Computed values

Q: What does hybrid DFT (HSE06) give for Pt migration by the interstitial mechanism in CaF2 (Fm-3m) (fluorite-type, charge 0)?
A: The migration barrier in all three dimensions is 0.83 eV.

Task: estimate the hybrid DFT (HSE06) result for Pd_i diffusion in SiO2 (P3_221) (α-quartz, q = 0).
Answer: Em along [0 0 1] 0.09 eV

Q: What does hybrid DFT (HSE06) give for Cu_i diffusion in LaAlO3 (rhombohedral, q = +1) (remark: this method missed its lab check)?
A: The migration energy for three-dimensional diffusion is 1.08 eV.

Q: What does CCSD(T) embedded in RPA+ give for Fe_i diffusion in SiC (4H, q = 0, unpaired electrons: 2) (remark: this method missed its lab check)?
A: The barrier height for (0 0 1) in-plane migration is 2.33 eV.

Q: What does RPA+ on r2SCAN's orbitals give for Au_i diffusion in Al2O3 (corundum, q = +1) (remark: this method missed its lab check)?
A: The migration energy for three-dimensional diffusion is 1.43 eV.

Task: estimate the hybrid DFT (HSE06) result for Zn_i diffusion in TiO2 (P4_2/mnm) (rutile, q = +2).
Answer: Em along [0 0 1] 0.08 eV

Task: estimate the hybrid DFT (HSE06) result for W_i diffusion in InGaZnO4 (P2/m) (ordered crystalline, q = +4) (remark: In r2SCAN a form with the displaced host atom further from the guest, or the host further rearranged, lies up to 0.8 eV below the lowest compact form).
Answer: Em along [0 1 0] 1.16 eV

Q: What does RPA+ on HSE06's orbitals give for Br_i diffusion in ZnO (q = -1) (remark: this method missed its lab check)?
A: The migration energy for three-dimensional diffusion is 0.86 eV.

Q: What does DFT (r2SCAN) give for Ni migration by the interstitial mechanism in BN (P63/mmc) (hexagonal, charge 0)?
A: The migration energy for two-dimensional diffusion in the (0 0 1) plane is 0.03 eV.

Task: estimate the RPA+ on HSE06's orbitals result for Al migration by the interstitial mechanism in Ge (diamond-cubic, charge +1) (remark: HSE06's gap at that k-point is only 0.41 eV in one structure, and the RPA is unsure at small gaps; The program warned of gap_may_close).
Answer: migration energy for three-dimensional diffusion 1.11 eV

Q: What does RPA+ on r2SCAN's orbitals give for As_i diffusion in ZnTe (q = -1) (remark: this method missed its lab check)?
A: The migration energy for three-dimensional diffusion is 0.40 eV.

Q: What does r2SCAN+rVV10 on a learned potential's paths give for Se_i diffusion in 3R-NbSe2 (R3m) (path: the easiest)?
A: The migration barrier is 0.50 eV.

Task: estimate the hybrid DFT (HSE06) result for F_i diffusion in ZrSiO4 (zircon-type, q = +1) (remark: At the highest saddle the closed shell isn't the lowest electronic state; this method missed its lab check).
Answer: Em along [0 1 0] 2.33 eV

Task: estimate the hybrid DFT (HSE06) result for He_i diffusion in CdTe (q = 0) (remark: this method missed its lab check).
Answer: migration energy for three-dimensional diffusion 0.38 eV

Q: What does r2SCAN+U on a learned potential's paths give for Sr diffusion via vacancies in α-Sr2VO4 (I4/mmm) (ion charge: 2, path: the easiest)?
A: The migration barrier is 1.75 eV.

Q: What does HSE06 on a learned potential's paths give for O diffusion via vacancies in Ba2ZnUO6 (Fm-3m) (ion charge: -2, path: the easiest)?
A: The migration barrier is 0.60 eV.

Q: What does r2SCAN on a learned potential's paths give for Fe migration by the vacancy mechanism in L12 Fe3Ga (Pm-3m) (path: the easiest)?
A: The migration barrier is 1.11 eV.

Task: estimate the RPA+ on r2SCAN's orbitals result for Ta migration by the interstitial mechanism in ZrO2 (monoclinic, charge +5) (remark: The lowest form's or the saddle's largest moves, in the smaller cell and then in HSE06, add up to over 0.8 Å, so HSE06's value is less sure; this method missed its lab check).
Answer: Em along [1 0 1] 2.22 eV

Task: estimate the RPA+ on r2SCAN's orbitals result for N_i diffusion in GeO2 (rutile, q = +1) (remark: this method missed its lab check).
Answer: migration energy for three-dimensional diffusion 0.82 eV

Task: estimate the r2SCAN+rVV10 on a learned potential's paths result for S migration by the vacancy mechanism in 1T-ZrS2 (P-3m1) (charge: -2, path: the easiest).
Answer: migration barrier 1.57 eV

Q: What does RPA+ on r2SCAN's orbitals give for Zr_i diffusion in HfO2 (polar orthorhombic, q = +2, unpaired electrons: 2) (remark: The search reached its limit of time before it had tried every likely hop, so a lower path is likelier than usual; r2SCAN's barrier changed by +0.51 eV from the smaller supercell to the larger, so it may not be converged in the cell's size; If the spin changes on the way, to 0 unpaired electrons, the barrier in r2SCAN could be as low as 2.00 eV; If the spin changes on the way, to 0 unpaired electrons, the barrier in HSE06 could be as low as 2.05 eV; this method missed its lab check)?
A: The barrier height for (0 1 0) in-plane migration is 2.81 eV.

Task: estimate the hybrid DFT (HSE06) result for Br migration by the interstitial mechanism in C (diamond-cubic, charge -1) (remark: r2SCAN's barrier changed by +0.36 eV from the smaller supercell to the larger, so it may not be converged in the cell's size; r2SCAN's value in the smaller cell, where this and the later corrections are taken, differs from the larger cell's by 0.38 eV; not checked against measurements).
Answer: migration energy for three-dimensional diffusion 5.71 eV

Task: estimate the r2SCAN on a learned potential's paths result for Ca diffusion via vacancies in Ca3Al3NbSi2O14 (P321) (ion charge: 2, path: the easiest).
Answer: migration barrier 1.79 eV

Q: What does hybrid DFT (HSE06) give for Na_i diffusion in GaP (q = +1)?
A: The migration barrier in all three dimensions is 1.12 eV.

Task: estimate the hybrid DFT (HSE06) result for He_i diffusion in Cu2O (Pn-3m) (cuprite, q = 0).
Answer: migration barrier in all three dimensions 0.02 eV

Q: What does hybrid DFT (HSE06) give for Zr migration by the interstitial mechanism in Ga2O3 (β-phase, charge +4) (remark: In r2SCAN a form with the displaced host atom further from the guest, or the host further rearranged, lies up to 0.2 eV below the lowest compact form; r2SCAN's value in the smaller cell, where this and the later corrections are taken, differs from the larger cell's by 0.21 eV; this method missed its lab check)?
A: The Em along [0 1 0] is 1.47 eV.

Task: estimate the hybrid DFT (HSE06) result for W_i diffusion in ZnSe (q = +3, unpaired electrons: 3).
Answer: migration barrier in all three dimensions 1.57 eV

Q: What does r2SCAN on a learned potential's paths give for W migration by the vacancy mechanism in W (Pm-3n) (path: the easiest)?
A: The migration barrier is 2.37 eV.

Task: estimate the RPA+ on HSE06's orbitals result for Co_i diffusion in MgO (q = +1, unpaired electrons: 2) (remark: this method missed its lab check).
Answer: migration energy for three-dimensional diffusion 0.31 eV

Task: estimate the DFT (r2SCAN) result for He_i diffusion in Nb.
Answer: migration barrier in all three dimensions 0.09 eV

Task: estimate the DFT (r2SCAN) result for Zr_i diffusion in AlN (q = +2).
Answer: migration energy for two-dimensional diffusion in the (0 0 1) plane 2.11 eV and upper-bound estimate of the three-dimensional migration energy barrier 2.55 eV

Q: What does DFT (r2SCAN) give for C_i diffusion in Mo?
A: The migration barrier in all three dimensions is 1.31 eV.